Calculated properties

- monoclinic Sc<sub>2</sub>PbGe (Pm): HSE volume 22.1 Å³/atom
- Ag2Al2Se3Te (C2): PET-OMAD-S (machine-learned potential) bulk modulus 55 GPa
- tetragonal Ti<sub>5</sub>ZnAl<sub>4</sub> (P4/mmm): PET-MAD-S 1.6 (machine-learned potential) formation energy -0.42 eV/atom
- YZr2Rh3 (P4/mmm): MS-B86bl formation energy -0.82 eV/atom
- Cd3ZnS3Te (P3m1), +1.5% biaxial strain in the (0001) plane: r²SCAN lowest optical phonon at the zone centre (negative if imaginary) 24.90 cm⁻¹
- trigonal TiMo<sub>3</sub>S<sub>5</sub>Te<sub>3</sub> (P3m1): GGA-PBEsol density of states within about 0.4 eV of the Fermi level 0.289 states/eV per atom
- PbGe2Si2 (R3m): HSE density of states within about 0.2 eV of the Fermi level 0.026 states/eV per atom
- hexagonal Ta<sub>3</sub>Ti<sub>3</sub>Ge<sub>2</sub>Si (P-62m): GGA-PBEsol elastic constant C33 263.0 GPa, elastic constant C44 116.4 GPa, Poisson's ratio (Hill average) 0.285, longitudinal speed of sound in a polycrystal 5.543 km/s, transverse speed of sound in a polycrystal 3.038 km/s, elastic Debye temperature 402.3 K
- tetragonal CsCoO<sub>2</sub> (P4/nmm): r²SCAN (remark: not the ground state; doubtful: two programs disagree under PBEsol; without LO-TO splitting) highest zone-center phonon 765 cm-1
- trigonal SrNiTeO<sub>6</sub> (P312), under biaxial strain of +2.4% in the (0001) plane: MGGAC calculated smallest direct gap 1.879 eV
- hexagonal WMoVC<sub>3</sub> (P-6): revTPSS density of states within about 0.2 eV of the Fermi level 0.483 states/eV per atom
- tetragonal ScPd<sub>5</sub>Sb (P4/mmm): HSE12s+SOC calculated band gap 0.00 eV
- HgMoO4 (C2/c), +0.8% uniaxial strain along [100]: GGA-PBEsol lowest optical phonon at the zone centre (negative if imaginary) 61.15 cm⁻¹, mean electronic relative permittivity 5.557, long-wavelength refractive index (mean over directions) 2.357
- tetragonal CaNb<sub>2</sub>Pt<sub>2</sub> (I4/mmm): r²SCAN density of states within about 0.2 eV of the Fermi level 0.860 states/eV per atom
- tetragonal ZrIn<sub>2</sub>Ga (I4/mmm): vdW-DF2 formation energy -0.07 eV/atom
- trigonal HfMoGaC (P-3m1): PET-OMAD-S (machine-learned potential) elastic constant C44 121.1 GPa, Poisson's ratio (Hill average) 0.248, longitudinal speed of sound in a polycrystal 5.314 km/s, transverse speed of sound in a polycrystal 3.074 km/s, elastic Debye temperature 417.8 K
- trigonal Ca<sub>3</sub>Sn<sub>2</sub>Cu<sub>2</sub>As<sub>4</sub> (P-3m1): GGA-PBEsol elastic constant C33 67.72 GPa, elastic constant C44 22.68 GPa, Poisson's ratio (Hill average) 0.251, longitudinal speed of sound in a polycrystal 4.202 km/s, transverse speed of sound in a polycrystal 2.422 km/s, elastic Debye temperature 282.5 K
- trigonal BaSi<sub>2</sub> (P-3m1), +1.8% [0001]/[1-100] shear strain: HSE lowest optical phonon at the zone centre (negative if imaginary) 132.6 cm⁻¹
- trigonal CdZn<sub>3</sub>S<sub>2</sub>Se<sub>2</sub> (P3m1): PET-OMAD-S (machine-learned potential) shear modulus (Hill average) 25.08 GPa, Young's modulus (Hill average) 66.57 GPa, elastic constant C11 97.92 GPa, elastic constant C12 48.85 GPa, elastic constant C13 41.25 GPa, elastic constant C33 119.7 GPa
- trigonal RbPbTlBr<sub>6</sub> (P312), under biaxial strain of -0.75% in the (11-20) plane: DD-r2SCANH calculated band gap 3.30 eV
- tetragonal ZrIr<sub>2</sub>Zn (P4/mmm), under biaxial strain of +1.5% in the (110) plane: GGA-PBEsol volume 15.5 Å³/atom
- tetragonal Ni<sub>2</sub>Ag<sub>2</sub>SnSb (P4mm), at the lattice parameters of Ag<sub>2</sub>Au<sub>2</sub>SnSb: r²SCAN mean distance to the nearest neighbour 2.720 Å, mean distance from the Ni site to its 9 nearest neighbours 2.921 Å
- monoclinic TaTiHf<sub>2</sub>Nb<sub>2</sub>Si<sub>4</sub> (P2/m): LDA (remark: doubtful: it includes the strain energy of another functional's geometry) energy of mixing from TaTiNb4Si4 and TaTiHf4Si4 in the P4/m structure -10.77 meV/atom
- tetragonal CuZn<sub>2</sub>InS<sub>4</sub> (I-42m), at the lattice parameters of CuZn<sub>2</sub>GaS<sub>4</sub>: HSE calculated smallest direct gap 2.329 eV
- Ga2AlP2As (Imm2), +3% biaxial strain in the (010) plane: HSE calculated smallest direct gap 2.045 eV
- Ra4As3PH4 (R3m): PBEsol+SOC (remark: doubtful: it includes the strain energy of another functional's geometry) energy of mixing from RaAsH and RaPH in the R3m structure 1.859 meV/atom
- rhombohedral Sr<sub>2</sub>Cu<sub>3</sub>Ge (R-3m), at the lattice parameters of Sr<sub>2</sub>Pd<sub>3</sub>Ge: r²SCAN lowest optical phonon at the zone centre (negative if imaginary) -33.31 cm⁻¹
- orthorhombic BeHF (I2<sub>1</sub>2<sub>1</sub>2<sub>1</sub>), under biaxial strain of -1% in the (100) plane: GGA-PBEsol energy relative to the unstrained cell 0.413 meV/atom, mean in-plane stress, positive in tension -0.637 GPa
- monoclinic PbCl<sub>2</sub> (P2<sub>1</sub>/m), +1.5% biaxial strain parallel to (100), zero out-of-plane strain: HSE (remark: doubtful: the k-points may have missed a band edge, or a crossing of bands) calculated smallest direct gap 4.715 eV [experiment: unstrained PbCl2 (orthorhombic, Pnma): band gap = 4.88 eV (298 K)]
- Ca2Zn2SiGa (P-6m2): PET-OMAD-S (machine-learned potential) shear modulus (Hill average) 29.74 GPa, Young's modulus (Hill average) 73.60 GPa, elastic constant C11 128.2 GPa, elastic constant C12 35.87 GPa, elastic constant C13 38.40 GPa, elastic constant C33 36.07 GPa
- orthorhombic Al<sub>4</sub>P<sub>2</sub>AsSb (Amm2): PET-OMat-S+D3(BJ) (machine-learned potential) (remark: without LO-TO splitting) highest zone-center phonon 419 cm-1
- cubic MgCdIn<sub>4</sub>O<sub>8</sub> (F-43m): MGGAC (remark: doubtful) hole mass (harmonic mean over directions) 4.070 m_e